Calculated properties

unmodified aluminum (111), ordered monolayer of the phosphonic acid C11H23O3P (R-PO(OH)2 → RPO3H* + ½ H2, R = undec-10-enyl), 4.15 molecules per square nanometre, with 2 in the computational cell by optB88-vdW on rev-vdW-DF2 geometries (remark: this kind of calculation missed its lab check; such changes were mostly too negative; noisy by about 0.05 eV; a thicker slab binds a little more weakly) → work function difference (coated minus uncoated) -1.43 eV
4H-SiC(0001) surface with 1 ML OH (one per outermost Si atom), ordered monolayer of the aminosilane C15H36N2Si (O-H* + R-SiMe2(NMe2) → O-SiMe2R* + HNMe2, R = 11-aminoundecyl), 2.04 molecules per square nanometre, with 1 in the computational cell by optB88-vdW on rev-vdW-DF2 geometries (remark: this kind of calculation missed its lab check; on the hexagonally stacked one of this polytype's two terraces; such changes were mostly too negative; the uncoated slab has two close forms, which differ in work function) → coating-induced work function change Δφ from the vacuum level shift under flat-band conditions -0.21 eV
bare CoSi2(111), ending in a Si-Co-Si trilayer, ordered monolayer of the thiol C18H38S (R-SH → RS* + ½ H2, R = octadecyl), 5.47 molecules per square nanometre, with 2 in the computational cell by optB88-vdW on rev-vdW-DF2 geometries (remark: this kind of calculation missed its lab check; such changes were mostly too negative; noisy by about 0.05 eV) → work function difference (coated minus uncoated) -2.02 eV
unmodified silver (111), ordered monolayer of the carboxylic acid C8H8O2 (R-COOH → RCOO* + ½ H2, R = benzyl), 4.63 molecules per square nanometre, with 2 in the computational cell by r2SCAN+rVV10 on rev-vdW-DF2 geometries (remark: this kind of calculation missed its lab check; such changes were mostly too negative) → work function difference (coated minus uncoated) -0.12 eV
bare Ta(110), ordered monolayer of the sulfonic acid C6H6O3S (R-SO3H → RSO3* + ½ H2, R = phenyl), 4.35 molecules per nm², 2 per cell by optB88-vdW on rev-vdW-DF2 geometries (remark: this kind of calculation missed its lab check; such changes were mostly too negative; noisy by about 0.05 eV; its size may be too small, as electrons may leak into the layer) → work function difference (coated minus uncoated) -3.04 eV
α-Al2O3(0001) (hydroxylated, 15.3 μ-OH/nm²), ordered monolayer of the aminosilane C10H16F9NSi (O-H* + R-SiMe2(NMe2) → O-SiMe2R* + HNMe2, R = 1H,1H,2H,2H-perfluorohexyl), 2.04 molecules per square nanometre, with 2 in the computational cell by optB88-vdW on rev-vdW-DF2 geometries (remark: this kind of calculation missed its lab check; such changes were mostly too negative) → coating-induced work function change Δφ from the vacuum level shift under flat-band conditions 0.99 eV
bare (110)-oriented RuO2 surface, ordered monolayer of the alcohol C8H18O (R-OH → RO* + H*, R = octyl, H* on a surface anion), 2.55 molecules per square nanometre, with 1 in the computational cell by rev-vdW-DF2 (remark: this kind of calculation missed its lab check; r2SCAN+rVV10's magnetism here may be an artefact; such changes were mostly too negative; without spin, though the layer may be magnetic) → work function difference (coated minus uncoated) -0.93 eV
bare wurtzite ZnO(10-10), ordered monolayer of the amine C12H27N (R-NH2 → RNH2*, R = dodecyl), 4.47 molecules per square nanometre, with 3 in the computational cell by r2SCAN+rVV10 on rev-vdW-DF2 geometries (remark: this kind of calculation missed its lab check; such changes were mostly too negative) → coating-induced work function change Δφ from the vacuum level shift under flat-band conditions -2.62 eV
unpassivated (110) face of rutile-structured TiO2, ordered monolayer of the carboxylic acid C13H26O2 (R-COOH → RCOO* + H*, R = dodecyl, H* on a surface anion), 3.49 molecules per square nanometre, with 2 in the computational cell by rev-vdW-DF2 (remark: this kind of calculation missed its lab check; sensitive to the slab's thickness; such changes were mostly too negative) → coating-induced work function change Δφ from the vacuum level shift under flat-band conditions -1.29 eV
bare (100)-oriented TiN surface, ordered monolayer of the alcohol C8H18O (R-OH → RO* + ½ H2, R = octyl), 4.48 molecules per square nanometre, with 2 in the computational cell by r2SCAN+rVV10 on rev-vdW-DF2 geometries (remark: this kind of calculation missed its lab check; such changes were mostly too negative) → work function difference (coated minus uncoated) 0.47 eV
bare GaN(10-10), ordered monolayer of the phosphonic acid C12H11O3P (R-PO(OH)2 → RPO3H* + H*, R = biphenyl-4-yl, H* on a surface anion), 3.04 molecules per nm², 1 per cell by BEEF-vdW on rev-vdW-DF2 geometries (remark: this kind of calculation missed its lab check; such changes were mostly too negative; protons moved, so the layer isn't quite the equation's product) → coating-induced work function change Δφ from the vacuum level shift under flat-band conditions 0.93 eV
unmodified gold (111), ordered monolayer of the phosphonic acid C6H6F9O3P (R-PO(OH)2 → RPO3H* + ½ H2, R = 1H,1H,2H,2H-perfluorohexyl), 2.29 molecules per square nanometre, with 1 in the computational cell by BEEF-vdW on rev-vdW-DF2 geometries (remark: this kind of calculation missed its lab check; such changes were mostly too negative; without the herringbone reconstruction) → work function difference (coated minus uncoated) 0.82 eV